First-principles data

DD-RSH-CAM predicts that interstitial Pd in 2H-MoS2 (P63/mmc) has a distance from the Pd atom to its nearest neighbour, S (charge 0) of 2.21 Å.
DD-RSH-CAM predicts that tungsten-site palladium (Pd_W) in 2H-WS2 (P6_3/mmc, hexagonal) has a distance from the Pd atom to its nearest neighbour, S (charge 0) of 2.31 Å, a displacement of the Pd atom from the lattice site (charge 0) of 0.53 Å, a distance from the Pd atom to its nearest neighbour, S (charge -1) of 2.30 Å, a displacement of the Pd atom from the lattice site (charge -1) of 0.56 Å, a distance from the Pd atom to its nearest neighbour, S (charge -2) of 2.30 Å and a displacement of the Pd atom from the lattice site (charge -2) of 0.59 Å.